First-principles data

crystal  symmetry  functional  remark  result
InLaS<sub>3</sub>Zn  #62  r2SCAN  -  E above hull 100 meV/atom; cohesive energy of the solid 4.17 eV per atom; D<sub>calc</sub> 4.74 g/cm3
SmMn2Ge2  I4/mmm  r2SCAN  -  Sm 5d electron count per atom (filled states) 2.2; occupied Sm 5d band center relative to the Fermi level -2.68 eV; Mn 3d electron count per atom (filled states) 5.6; occupied Mn 3d band center relative to the Fermi level -3.14 eV; Ge 4s electron count per atom (filled states) 1.4; occupied Ge 4s band center relative to the Fermi level -9.26 eV
Cs2BeSe2  Cmmm  r²SCAN+rVV10  -  theoretical min. direct gap 3.21 eV
Ca<sub>4</sub>Pt<sub>5</sub>Y  #123  r2SCAN  metallic, and in good metals electrons carry most of the heat  bulk modulus divided by modulus of rigidity 2.38; longitudinal speed of sound 3.63 km s⁻¹; transverse acoustic velocity 1.88 km s⁻¹; average elastic wave velocity v<sub>m</sub> 2.11 km s⁻¹; Debye temp. 228 K; lower limit of lattice thermal conductivity 0.54 W m-1 K-1
InMg<sub>14</sub>Zn  #123  r2SCAN  -  average volume per atom 22 A^3/atom
Mn<sub>2</sub>Ti<sub>7</sub>  #12  r2SCAN  -  elastic stiffness C46 -8.6 GPa
La4RhSn  P21/m  r2SCAN  -  formation energy from the elements -0.6 eV per atom
Fr2RaNb2O7  C2/m  r2SCAN  -  first-order pressure coefficient of the electronic gap -88.5 meV/GPa; theoretical ∂E<sub>g</sub>/∂(ln V) 3.13 eV; theoretical dE_g^dir/d ln V 3.50 eV; inverse volume compressibility 35.3 GPa
Br<sub>4</sub>In<sub>2</sub>V  #55  r²SCAN+U+rVV10  -  electron effective mass m<sub>n</sub>* (density of states) 0.40 m₀; N<sub>C</sub> (300 K) 6.3e+18 cm^-3; energy distance to the next-lowest conduction band with the same spin orientation 0.15 eV; energy separation to the opposite-spin conduction band minimum 0.07 eV; valence-band hole effective mass 0.75 m₀; m*<sub>DOS</sub>,h 0.43 m₀
La<sub>3</sub>ScSr<sub>3</sub>Te<sub>8</sub>  #166  r²SCAN+rVV10  -  first-neighbor distance r(Sc–Te) 3.03 Å; first-neighbor distance r(La–Te) 3.22 Å; first-neighbor distance r(Sr–Te) 3.26 Å
La2YSi2  P4/mbm  r2SCAN  -  partial DOS of La 5d states at E<sub>F</sub> per eV and La atom 0.19; partial DOS of La 4f states at E<sub>F</sub> per eV and La atom 0.051; partial DOS of Y 4d states at E<sub>F</sub> per eV and Y atom 0.38; partial DOS of Si 3p states at E<sub>F</sub> per eV and Si atom 0.21
BaGe<sub>2</sub>MgPd  #119  r2SCAN  -  mean atoms-in-molecules (AIM) charge on Ba 1.22 e; mean atoms-in-molecules (AIM) charge on Mg 1.54 e; mean atoms-in-molecules (AIM) charge on Pd -0.74 e; mean atoms-in-molecules (AIM) charge on Ge -1.01 e